At the r2SCAN meta-GGA level, the lanthanum zirconium fluoride LaZrF7 [P2_1] shows a one-dimensional r.m.s. amplitude of vibration of lanthanum atoms at 0 K of 0.034 Å, a one-dimensional r.m.s. amplitude of vibration of zirconium atoms at 0 K of 0.036 Å and a one-dimensional r.m.s. amplitude of vibration of fluorine atoms at 0 K of 0.075 Å. According to r2SCAN meta-GGA, Ti2O9P2 [C2/m] has a one-dimensional r.m.s. amplitude of vibration of titanium atoms at 0 K of 0.039 Å, a one-dimensional r.m.s. amplitude of vibration of phosphorus atoms at 0 K of 0.038 Å and a one-dimensional r.m.s. amplitude of vibration of oxygen atoms at 0 K of 0.057 Å. At the r2SCAN meta-GGA level, the potassium sodium vanadium oxide KNaV2O6 [C2/c] shows a one-dimensional r.m.s. amplitude of vibration of potassium atoms at 0 K of 0.063 Å, a one-dimensional r.m.s. amplitude of vibration of sodium atoms at 0 K of 0.067 Å, a one-dimensional r.m.s. amplitude of vibration of vanadium atoms at 0 K of 0.043 Å and a one-dimensional r.m.s. amplitude of vibration of oxygen atoms at 0 K of 0.067 Å. At the r2SCAN+U level, NaVSi2O6 [C2/c] shows a one-dimensional r.m.s. amplitude of vibration of sodium atoms at 0 K of 0.064 Å, a one-dimensional r.m.s. amplitude of vibration of vanadium atoms at 0 K of 0.037 Å, a one-dimensional r.m.s. amplitude of vibration of silicon atoms at 0 K of 0.040 Å and a one-dimensional r.m.s. amplitude of vibration of oxygen atoms at 0 K of 0.054 Å. According to r2SCAN meta-GGA, Sr2H3I [P-3m1] has a one-dimensional r.m.s. amplitude of vibration of strontium atoms at 0 K of 0.046 Å, a one-dimensional r.m.s. amplitude of vibration of hydrogen atoms at 0 K of 0.154 Å and a one-dimensional r.m.s. amplitude of vibration of iodine atoms at 0 K of 0.044 Å. At the r2SCAN meta-GGA level, CaP6N12H4 [Cmce] shows a one-dimensional r.m.s. amplitude of vibration of calcium atoms at 0 K of 0.050 Å, a one-dimensional r.m.s. amplitude of vibration of phosphorus atoms at 0 K of 0.038 Å, a one-dimensional r.m.s. amplitude of vibration of nitrogen atoms at 0 K of 0.054 Å and a one-dimensional r.m.s. amplitude of vibration of hydrogen atoms at 0 K of 0.141 Å. According to r2SCAN+rVV10, NbSeI [R3m] has a one-dimensional r.m.s. amplitude of vibration of niobium atoms at 0 K of 0.036 Å, a one-dimensional r.m.s. amplitude of vibration of selenium atoms at 0 K of 0.041 Å and a one-dimensional r.m.s. amplitude of vibration of iodine atoms at 0 K of 0.038 Å. According to r2SCAN meta-GGA, RbZn2HP2O8 [P-1] has a one-dimensional r.m.s. amplitude of vibration of rubidium atoms at 0 K of 0.054 Å, a one-dimensional r.m.s. amplitude of vibration of zinc atoms at 0 K of 0.046 Å, a one-dimensional r.m.s. amplitude of vibration of hydrogen atoms at 0 K of 0.127 Å, a one-dimensional r.m.s. amplitude of vibration of phosphorus atoms at 0 K of 0.045 Å and a one-dimensional r.m.s. amplitude of vibration of oxygen atoms at 0 K of 0.067 Å. At the r2SCAN+rVV10 level, RuBi4I2 [I4/m] shows a one-dimensional r.m.s. amplitude of vibration of ruthenium atoms at 0 K of 0.036 Å, a one-dimensional r.m.s. amplitude of vibration of bismuth atoms at 0 K of 0.037 Å and a one-dimensional r.m.s. amplitude of vibration of iodine atoms at 0 K of 0.053 Å. According to r2SCAN meta-GGA, RuYCaSrO6 [Pc] has a one-dimensional r.m.s. amplitude of vibration of strontium atoms at 0 K of 0.041 Å, a one-dimensional r.m.s. amplitude of vibration of calcium atoms at 0 K of 0.051 Å, a one-dimensional r.m.s. amplitude of vibration of yttrium atoms at 0 K of 0.034 Å, a one-dimensional r.m.s. amplitude of vibration of ruthenium atoms at 0 K of 0.029 Å and a one-dimensional r.m.s. amplitude of vibration of oxygen atoms at 0 K of 0.059 Å. According to r2SCAN+U+rVV10, the francium vanadium bromide Fr3V2Br9 [P6_3/mmc] has a one-dimensional r.m.s. amplitude of vibration of francium atoms at 0 K of 0.044 Å, a one-dimensional r.m.s. amplitude of vibration of vanadium atoms at 0 K of 0.048 Å and a one-dimensional r.m.s. amplitude of vibration of bromine atoms at 0 K of 0.052 Å. At the r2SCAN+U level, W2Mn2LaSr3O12 [P1] shows a one-dimensional r.m.s. amplitude of vibration of strontium atoms at 0 K of 0.042 Å, a one-dimensional r.m.s. amplitude of vibration of lanthanum atoms at 0 K of 0.035 Å, a one-dimensional r.m.s. amplitude of vibration of manganese atoms at 0 K of 0.042 Å, a one-dimensional r.m.s. amplitude of vibration of tungsten atoms at 0 K of 0.027 Å and a one-dimensional r.m.s. amplitude of vibration of oxygen atoms at 0 K of 0.060 Å. According to r2SCAN meta-GGA, the zinc iridium fluoride ZnIrF6 [R-3] has a one-dimensional r.m.s. amplitude of vibration of zinc atoms at 0 K of 0.044 Å, a one-dimensional r.m.s. amplitude of vibration of iridium atoms at 0 K of 0.031 Å and a one-dimensional r.m.s. amplitude of vibration of fluorine atoms at 0 K of 0.064 Å. At the r2SCAN+rVV10 level, patronite vanadium tetrasulphide [C2/c] shows a one-dimensional r.m.s. amplitude of vibration of vanadium atoms at 0 K of 0.044 Å and a one-dimensional r.m.s. amplitude of vibration of sulfur atoms at 0 K of 0.056 Å. According to r2SCAN meta-GGA, Pd7Ga3 [C2/m] has a one-dimensional r.m.s. amplitude of vibration of palladium atoms at 0 K of 0.038 Å and a one-dimensional r.m.s. amplitude of vibration of gallium atoms at 0 K of 0.044 Å. According to r2SCAN meta-GGA, calcite-type gallium orthoborate has a one-dimensional r.m.s. amplitude of vibration of gallium atoms at 0 K of 0.035 Å, a one-dimensional r.m.s. amplitude of vibration of boron atoms at 0 K of 0.049 Å and a one-dimensional r.m.s. amplitude of vibration of oxygen atoms at 0 K of 0.050 Å.